When FePdNi$_{6}$ [P$\bar{6}$m2] is calculated with PET-OMat-S (machine-learned potential) (remark: without LO-TO splitting), the highest zone-center phonon is 287 cm⁻¹.
When Ti$_{4}$CuAl [P4/mmm] (biaxially strained by +0.75% in the (110) plane) is calculated with r2SCAN meta-GGA, the density of states within about 0.2 eV of the Fermi level is 0.829 states/eV per atom, the energy relative to the unstrained cell is 0.948 meV/atom and the mean in-plane stress, positive in tension is 1.306 GPa.
When SiO$_{2}$ [P6$_{3}$22] (-2.4% uniaxial deformation along [0001]) is calculated with r2SCAN meta-GGA, the electron effective mass is 0.58 electron masses. In the lab, SiO2 (amorphous) shows an electron mass of 0.5 m_e (film, tunnelling effective mass, thermally grown thin oxide, Fowler-Nordheim tunnelling).
We ran PBEsol+DMFT on RhLi7 [Fm-3m] (+2.25% shear strain between [001] and [110]) and found that its computed band gap is 0.00 eV.
When SrMn$_{7}$O$_{12}$ [Im$\bar{3}$] (biaxially strained by -3% in the (001) plane) is calculated with r2SCAN meta-GGA, the spin polarisation near the Fermi level is 99.75 %, the largest spin moment on one atom is 3.888 μB, the energy relative to the unstrained cell is 20.86 meV/atom and the mean in-plane stress, positive in tension is -10.86 GPa.
We ran GGA-PBEsol on PbSn$_{4}$Se$_{5}$ [C2/m] (biaxially strained by +2.4% in the (001) plane) and found that its volume is 27.5 Å³ per atom.
When Ta4Re [I4/m] (at 15 GPa) is calculated with r2SCAN meta-GGA, the volume is 16.3 Å³ per atom.
When CsRbVF$_{2}$Br$_{4}$ [I$\bar{4}$m2] is calculated with r2SCAN meta-GGA, the formation energy is -2.17 eV per atom.
We ran OFR2 on Sc$_{6}$RuS$_{2}$ [P$\bar{6}$2m] and found that its volume is 18.6 Å³ per atom.
We ran MACE-MPA-0 (machine-learned potential) on HfRh$_{4}$In$_{2}$Si [P4/mmm] and found that its bulk modulus is 172 GPa.
We ran r2SCAN+rVV10 on LaSiBi$_{2}$ [P4/mmm] (keeping the LaGeBi$_{2}$ lattice) (remark: doubtful) and found that its density of states within about 0.2 eV of the Fermi level is 0.632 states/eV per atom and its mean Fermi velocity is 6.857 10⁵ m/s.
When Zr$_{2}$Co$_{3}$NiSi$_{4}$ [C222] is calculated with BEEF-vdW, the magnetic moment is 0.05 μB per atom.